DFT results

Crystal; Symmetry; Functional; Result
Na5GeAs3; P2_1/c; r²SCAN; m_e* 0.87 m0
SrMg14CoO16; Pmmm; r2SCAN+U shifted to the HSE06 gap; "optical absorption edge at 1 μm⁻¹ (direct transitions only) 5.65 eV; calculated absorption onset energy minus bandgap 1.19 eV; optical absorption edge at 10 μm⁻¹ (direct transitions only) 5.72 eV; direct absorption coefficient at 589 nm 0.00 per μm; theoretical maximum power conversion efficiency of a 0.5 μm thick solar cell from direct absorption 0.0 %"
Rb2NaFeOF5; I4mm; r2SCAN+U; "magnitude of the Na quadrupole coupling constant 1.07 MHz; highest nuclear quadrupole resonance frequency of sodium 0.537 MHz; Fe-site V_zz -1.70 ×10²¹ V/m²; Fe-site field-gradient asymmetry parameter 0.01; O-site V_zz 14.1 ×10²¹ V/m²; O-site field-gradient asymmetry parameter 0.00"
LiRhSn4; I4/mcm; r²SCAN; "mean Bader charge on lithium atoms 0.86 e; mean Bader charge on rhodium atoms -1.02 e; mean Bader charge on tin atoms 0.04 e"
Sc2IO6; P4_2/mnm; r²SCAN; "unscreened Drude plasma energy 1.83 eV; minimum unscreened plasma energy over polarizations 1.29 eV; energy of the lowest plasmon mode 0.97 eV; extent of the optically clear region above the plasmon energy 1.65 eV; solar absorptance α_s (opaque) 80 %; light transmittance τ_v of a 10 nm layer 90 %"
C12H18AgN5O3S; Pmn2_1; r2SCAN+rVV10; "nearest-neighbour N–H distance 1.01 Å; nearest-neighbour C–H distance 1.08 Å; nearest-neighbour C–N distance 1.35 Å; NN C–C separation 1.38 Å; nearest-neighbour O–S distance 1.47 Å; nearest-neighbour Ag–N distance 2.34 Å"
CuZn; Pnma; r²SCAN; "3d-projected electron count per Cu site in the occupied bands 9.8; Cu 3d-band center vs. E_F (occupied states) -3.34 eV; 3d-projected electron count per Zn site in the occupied bands 10; Zn 3d-band center vs. E_F (occupied states) -7.77 eV"
AgCuCr4Se8; F-43m; r²SCAN; average volume per atom 21 Å³/atom